Simulation summary

formula; space group; case; functional; MLIP ordering energy (MLIP-relaxed cells, no DFT relaxation) [meV/atom]
Tl2SrO4; Fd-3m; pair: Sr Tl; a learned potential, in random cells that it relaxed and DFT didn't; 37